DFT results

With PET-OMat-S (machine-learned potential), we obtain for krypton(II) fluoride (P42/mnm) (at 4 GPa) (remark: doubtful: it includes the strain energy of another functional's geometry) a H − H(I4/mmm) of 77.17 meV atom⁻¹.